r2SCAN+rVV10 gives PbFe₂Se₄ (space group No. 97) an enthalpy of formation of -0.42 eV/atom.
r²SCAN gives TaMn₂Pt₃Sb₃ (space group No. 44) a largest atom-resolved magnetic moment of 4.30 Bohr magnetons, a saturation magnetization of 0.00 T and an energy of the lowest non-ferromagnetic order relative to the ferromagnetic state of -29 meV per magnetic atom.
optB86b-vdW gives OH₂Br₂Cl (space group No. 1) an average volume per atom of 20.3 Å3/atom.
r2SCAN+U predicts that Cs₂CuFeF₆ (space group No. 139) has an enthalpy of formation of -2.55 eV/atom.